First-principles data

Task: estimate the transition-state theory on rev-vdW-DF2//r2SCAN+rVV10 result for tetrakis(dimethylamido)hafnium adsorbed on a full inhibitor layer of 1,3-dimethylimidazol-2-ylidene (bound by IMe + H* → C5H9N2*; 0.7 per nm²) on a-SiO$_2$ with a surface OH coverage of 4.1 per nm² (1.45 nm² supercell) (remark: not checked against measurements; one patch of a glass that a learned potential made; the slab has a lower form; with estimated vibrations).
Answer: Arrhenius activation energy E$_a$,des for desorption of the intact molecule, T = 250 °C 1.02 eV, log10 of the molecular desorption rate constant in s⁻¹ at 150 °C 10.1 and log10 of the molecular desorption rate constant in s⁻¹ at 250 °C 12.4

Task: estimate the transition-state theory on optB88-vdW//r2SCAN+rVV10 result for dicarbonyl(methylcyclopentadienyl)(nitrosyl)molybdenum adsorbed on β-Si3N4(0001) with 6.0 OH and 6.0 NH per nm² (1.50 nm² cell) (remark: not checked against measurements; the slab has a lower form).
Answer: Arrhenius activation energy E$_a$,des for desorption of the intact molecule, T = 250 °C 0.79 eV, log10 of the molecular desorption rate constant in s⁻¹ at 150 °C 8.4, log10 of the molecular desorption rate constant in s⁻¹ at 250 °C 10.3, log10 of the molecular desorption rate constant in s⁻¹ at 350 °C 11.5 and log10 of the molecular desorption rate constant in s⁻¹ at 450 °C 12.3